First-principles data

When a neutral N interstitial in La3AgN in Cmcm (30-atom cell) is calculated with vdW-DF2, the density of states within about 0.4 eV of the Fermi level is 0.913 states/eV per atom. When neutral interstitial Mo in WMo2VSe8 in Pmm2 (24-atom simulation cell) is calculated with r2SCAN (remark: doubtful: the cells may differ in a second way, such as a distortion that only some of them made, so their differences needn't come from the stated change), the density of states within about 0.4 eV of the Fermi level is 0.209 states/eV per atom. We ran r2SCAN on a neutral vanadium antisite on the Ru site (site 1 of 3) in V2Ru3Ir3 in Pm (32-atom simulation cell) and found that its density of states within about 0.4 eV of the Fermi level is 0.855 states/eV per atom. We ran rMS-RPBEl on Pd9ZnBi2 in P4/mmm and found that its density of states within about 0.4 eV of the Fermi level is 0.495 states/eV per atom. When Co4LiZnGe2 in P4/mmm is calculated with BEEF-vdW, the density of states within about 0.4 eV of the Fermi level is 0.516 states/eV per atom. When a Mn atom occupying a Ru lattice site (site 1 of 2) in RuCu3O6 in R-3 (1 of 4 replaced) is calculated with PBEsol, the density of states within about 0.4 eV of the Fermi level is 0.627 states/eV per atom, the spin polarisation near the Fermi level is 5.63 %, the net spin moment of the cell is 4.155 μB and the largest spin moment on one atom is 2.174 μB. We ran HSE06 on a neutral vacancy on the C sublattice (site 1 of 2) in Ta5C2N3 in Cm (30-atom simulation cell) and found that its density of states within about 0.4 eV of the Fermi level is 0.349 states/eV per atom. We ran TASK on a Co atom occupying a Cu lattice site in Pt7Cu in Fm-3m (1 of 4 replaced) and found that its density of states within about 0.4 eV of the Fermi level is 1.037 states/eV per atom, its spin polarisation near the Fermi level is -7.78 %, its net spin moment of the cell is 5.209 μB and its largest spin moment on one atom is 2.459 μB. When TaNb2Ge2 in P4/mbm is calculated with r2SCAN, the density of states within about 0.4 eV of the Fermi level is 0.506 states/eV per atom. We ran BEEF-vdW on a neutral Mg antisite on the Ge site (8-fold site) in BaMg4Ge3 in P4/mmm (32-atom simulation cell) and found that its density of states within about 0.4 eV of the Fermi level is 0.238 states/eV per atom. We ran MS1 on a Bi atom occupying a Ti lattice site in Ti2AlC MAX phase in P63/mmc (1 of 16 replaced) and found that its density of states within about 0.4 eV of the Fermi level is 0.387 states/eV per atom. We ran PBEsol on a Sb atom occupying a Sn lattice site in Ag5InSn in P4/mmm (1 of 4 replaced) and found that its density of states within about 0.4 eV of the Fermi level is 0.336 states/eV per atom.